Calculations on Ca4Li3Zn5 in Pm, #6 with r²SCAN yield a mean atomic volume of 22.4 A^3/atom.
With GGA-PBE, we obtain for barium orthothiosilicate (Ba2SiS4) in P2_1/m, #11 a mean atomic volume of 29.1 A^3/atom.